Sr3LaMnCrO8 (Amm2), at 300 K; r2SCAN+U; frequency below which phonons contribute 50% of κ_L in 100 nm grains: 85 cm-1; frequency below which phonons contribute 90% of κ_L in 100 nm grains: 343 cm-1
BCuO2 (I-42d); r²SCAN; powder d_eff: 1.67 pm/V; largest nonlinear optical coefficient d with fundamental and second harmonic polarised in the same direction: 2.28 pm/V; Miller's delta: 0.046 pm/V